Task: estimate the optB88-vdW//rev-vdW-DF2 result for CH2CHCH* → C2H2* + CH2* on Al-terminated Ni2Al3(10-11) (remark: the same calculation in rev-vdW-DF2 missed its lab check).
Answer: activation barrier relative to the adsorbed reactant 1.12 eV

Task: estimate the r²SCAN+rVV10//rev-vdW-DF2 result for scission of surface-bound Hf(HCl)(NH)Cl2 into surface-bound Hf(NH)Cl2 and HCl on the Hf/N termination of HfN(100) (remark: the same calculation in rev-vdW-DF2 missed its lab check; freeing the products takes more than this barrier; a reactant or product has no intact minimum; further bonds break past the saddle).
Answer: activation barrier relative to the adsorbed reactant 0.17 eV

Q: What does r²SCAN+rVV10//rev-vdW-DF2 give for the reaction N2H4* → 2 NH2* on Ru(10-15) precovered with 1.2 chd per nm² (1.69 nm² cell, chd: 1,3-cyclohexadiene) (remark: the same calculation in rev-vdW-DF2 missed its lab check on clean surfaces' barriers)?
A: The activation barrier relative to the adsorbed reactant is 0.31 eV and the activation energy of the reverse reaction from the separately adsorbed products is 2.98 eV.

Task: estimate the optB88-vdW//rev-vdW-DF2 result for the O-transfer step from adsorbed RhO(CH2CHCHCH2) to the Rh(100) surface, RhO(CH2CHCHCH2)* → Rh(CH2CHCHCH2)* + O* (remark: the same calculation in rev-vdW-DF2 missed its lab check).
Answer: activation barrier relative to the adsorbed reactant 0.18 eV

Q: What does r²SCAN+rVV10//rev-vdW-DF2 give for cyclo[C(CH2O)CHCHCHCH]_ads → cyclo[C(CHO)CHCHCHCH]_ads + H_ads at the iridium (100) surface (remark: the same calculation in rev-vdW-DF2 missed its lab check)?
A: The activation barrier relative to the adsorbed reactant is 0.76 eV.

Task: estimate the rev-vdW-DF2 result for SiHCl3* → SiCl3* + H*, Ni/Si-terminated NiSi(111), 1.9 Me-amd nm⁻² precoverage (1.54 nm² cell, Me-amd: N,N'-dimethylacetamidinate) (remark: this method missed its lab check on clean surfaces' barriers; the layer rearranges into a higher form than its reference, and a lower one may exist; the search may have missed a lower arrangement of the layer).
Answer: activation barrier relative to the adsorbed reactant 0.53 eV

Task: estimate the rev-vdW-DF2 result for the reaction Ru(C6H6)(chd)* → Ru(cyclo[CCHCHCHCHCH])(chd)* + H* on Al/Ru-terminated RuAl(110) (chd: 1,3-cyclohexadiene) (remark: this method missed its lab check).
Answer: activation barrier relative to the adsorbed reactant 0.26 eV and saddle-point energy with respect to the gaseous reactant -0.85 eV

Task: estimate the rev-vdW-DF2 result for SiCl4* scission to SiCl3* + Cl* on Si-terminated CoSi2 (111) precovered by 3.4 C5H4Et (EtCp) nm⁻² (slab cell with a surface area of 1.49 nm²) (remark: this method missed its lab check on clean surfaces' barriers; the layer has a lower arrangement that the search missed; the barrier may be too low, as DFT didn't follow the whole path).
Answer: activation barrier relative to the adsorbed reactant 1.63 eV and saddle-point energy with respect to the gaseous reactant 1.26 eV

Q: What does optB88-vdW//rev-vdW-DF2 give for Cl loss from SiH3Cl* to give SiH3* and Cl* on the Si-terminated (10-12) facet of NbSi2 already carrying 13.7 Si adatoms per nm² (slab cell with a surface area of 1.53 nm²) (remark: the same calculation in rev-vdW-DF2 missed its lab check on clean surfaces' barriers; the layer has a lower arrangement that the search missed)?
A: The activation barrier relative to the adsorbed reactant is 0.63 eV and the saddle-point energy with respect to the gaseous reactant is 0.16 eV.

Task: estimate the r²SCAN+rVV10//rev-vdW-DF2 result for the reaction NiCl2* → NiCl* + Cl* on Ni-terminated δ-Ni2Si(100) (axes b < a < c) precovered with 7.6 CH3 per nm² (1.05 nm² cell) (remark: the same calculation in rev-vdW-DF2 missed its lab check on clean surfaces' barriers; the saddle has no imaginary mode on a rigid slab; the layer rearranges into a higher form than its reference, and a lower one may exist; the search may have missed a lower arrangement of the layer).
Answer: activation barrier relative to the adsorbed reactant 0.26 eV, saddle-point energy with respect to the gaseous reactant -1.07 eV and coverage-induced shift of the transition-state energy from its clean-surface value, both relative to the gas phase 2.40 eV

Q: What does rev-vdW-DF2 give for MoF6* → MoF5* + F* on Mo(321) precovered with 7.2 CO/nm² (slab cell with a surface area of 1.11 nm²) (remark: this method missed its lab check on clean surfaces' barriers; the layer rearranges into a higher form than its reference, and a lower one may exist; an adsorbed state may be short-lived)?
A: The activation barrier relative to the adsorbed reactant is 0.15 eV.

Task: estimate the rev-vdW-DF2 result for Mo(CO)3* → Mo(CO)2* + CO* on Si-terminated Mo5Si3(110) (remark: this method missed its lab check; the saddle has no imaginary mode on a rigid slab; the barrier may be too low, as DFT didn't follow the whole path).
Answer: activation barrier relative to the adsorbed reactant 1.67 eV

Q: What does RPBE//rev-vdW-DF2 give for the H-transfer step from adsorbed CH3N(CH3)CH2CH(O)N(CH3)CH3 to the Co(0001) surface, CH3N(CH3)CH2CH(O)N(CH3)CH3* → CH3N(CH3)CH(O)CHN(CH3)CH3* + H*?
A: The activation barrier relative to the adsorbed reactant is 1.59 eV.

Task: estimate the r²SCAN+rVV10//rev-vdW-DF2 result for the reaction Ni(tmeda)Cl2* → Ni(CH3N(CH3)CH2CHN(CH3)CH3)Cl2* + H* on Al-terminated NiAl(100) (tmeda: tetramethylethylenediamine) (remark: the same calculation in rev-vdW-DF2 missed its lab check; may be bound too weakly, as this method favours another spin; the barrier may be far too high, as the path may not begin at the reactant's lowest pose; it probably has a faster way to split).
Answer: activation barrier relative to the adsorbed reactant 1.66 eV and saddle-point energy with respect to the gaseous reactant -3.19 eV

Task: estimate the rev-vdW-DF2 result for the surface reaction SiF3CH3* → CH3* + SiF3* on C54 TiSi2(131) (Si/Ti termination, a < b < c setting) (remark: this method missed its lab check; DFT didn't follow the whole path).
Answer: activation barrier relative to the adsorbed reactant 1.04 eV and saddle-point energy with respect to the gaseous reactant 0.26 eV

Q: What does RPBE//rev-vdW-DF2 give for the reaction Ta(CH3)3Cl2* → Ta(CH3)3Cl* + Cl* on Al-terminated Al3Ta(110) precovered with 3.6 CH3CH(CH2)CH3 per nm² (1.4 nm² cell) (remark: the barrier may be too high, as the path starts above the reactants' lowest state; the saddle has no imaginary mode on a rigid slab; the layer rearranges into a higher form than its reference, and a lower one may exist; the reactant is unbound in this method, so this means little)?
A: The activation barrier relative to the adsorbed reactant is 1.41 eV.

Task: estimate the r²SCAN+rVV10//rev-vdW-DF2 result for CuI* → Cu* + I*, θ-CuAl2(001), Al-terminated, 3.4 CH3CH(CH2)CH3·nm⁻² pre-adsorbed (slab cell with a surface area of 1.46 nm²) (remark: the same calculation in rev-vdW-DF2 missed its lab check on clean surfaces' barriers; the surface itself rearranges; DFT didn't follow the whole path).
Answer: activation barrier relative to the adsorbed reactant 0.23 eV, activation energy of the reverse reaction from the separately adsorbed products 0.53 eV, saddle-point energy with respect to the gaseous reactant -3.43 eV and coverage-induced shift of the transition-state energy from its clean-surface value, both relative to the gas phase -0.04 eV

Q: What does optB88-vdW//rev-vdW-DF2 give for the reaction AlH(Cp)* → AlH* + (Cp)* on Al/Cu-terminated η2-CuAl(001) (axes b < c < a) (remark: the same calculation in rev-vdW-DF2 missed its lab check)?
A: The activation barrier relative to the adsorbed reactant is 0.30 eV.

Q: What does r²SCAN+rVV10//rev-vdW-DF2 give for the reaction Pt(CH3)3(Cp)* → Pt(CH2)(CH3)2(Cp)* + H* on Si-terminated PtSi(011) (axes b < a < c) precovered with 17.7 Pt per nm² (slab cell with a surface area of 1.58 nm²) (remark: the same calculation in rev-vdW-DF2 missed its lab check on clean surfaces' barriers; an adsorbed state may be short-lived; the barrier may be far too high, as the path may not begin at the reactant's lowest pose)?
A: The activation barrier relative to the adsorbed reactant is 0.65 eV.

Q: What does r²SCAN+rVV10//rev-vdW-DF2 give for the decomposition of HN(CH3)2* into N(CH3)2* and H* over the Mo/Si-terminated (110) facet of MoSi2 in its tetragonal phase (remark: the same calculation in rev-vdW-DF2 missed its lab check)?
A: The activation barrier relative to the adsorbed reactant is 1.47 eV and the saddle-point energy with respect to the gaseous reactant is 0.04 eV.

Q: What does rev-vdW-DF2 give for the reaction ScCp2Cl* → ScCpCl* + (Cp)* on Al/Sc-terminated Al3Sc(111) precovered with 6.9 CH3 per nm² (slab cell with a surface area of 2.03 nm²) (remark: this method missed its lab check on clean surfaces' barriers; the barrier may be far too high, as the path may not begin at the reactant's lowest pose; DFT didn't follow the whole path)?
A: The activation barrier relative to the adsorbed reactant is 1.78 eV and the saddle-point energy with respect to the gaseous reactant is 1.00 eV.

Q: What does RPBE//rev-vdW-DF2 give for the Si2H6* → 2 SiH3* reaction on silicon-terminated Mo3Si(110) carrying a 3.7 nm⁻² PF3 precoverage (slab cell with a surface area of 1.35 nm²) (remark: the layer rearranges into a higher form than its reference, and a lower one may exist; the saddle is mainly another motion than the bond's breaking; the reactant is unbound in this method, so this means little)?
A: The activation barrier relative to the adsorbed reactant is 0.29 eV.

Task: estimate the r²SCAN+rVV10//rev-vdW-DF2 result for the reaction SiH3N(CH3)2* → N(CH3)2* + SiH3* on Co/Si-terminated CoSi(100) precovered with 1.9 (EtCp) per nm² (slab cell with a surface area of 1.56 nm²) (remark: the same calculation in rev-vdW-DF2 missed its lab check on clean surfaces' barriers; an adsorbed state may be short-lived; it may split as it lands; the energy of spin polarization is rev-vdW-DF2's; only an estimate, as no saddle converged; the slab's lower magnetic state isn't used).
Answer: activation barrier relative to the adsorbed reactant 1.00 eV

Task: estimate the r²SCAN+rVV10//rev-vdW-DF2 result for the H-transfer step from adsorbed CCHCHCHO to the Pt(111) surface, CCHCHCHO* → CCHCHCO* + H* (remark: the same calculation in rev-vdW-DF2 missed its lab check).
Answer: activation barrier relative to the adsorbed reactant 0.50 eV

Q: What does RPBE//rev-vdW-DF2 give for decomposition of SiH3CH3* to CH3* + SiH3* on t-WSi2(112) with Si termination and a precoverage of 12.9 O/nm² (slab cell with a surface area of 1.24 nm²) (remark: the surface itself rearranges; the layer rearranges into a higher form than its reference, and a lower one may exist; may include a further rebuilding of the surface)?
A: The activation barrier relative to the adsorbed reactant is 3.81 eV, the activation energy of the reverse reaction from the separately adsorbed products is 3.36 eV and the saddle-point energy with respect to the gaseous reactant is 3.85 eV.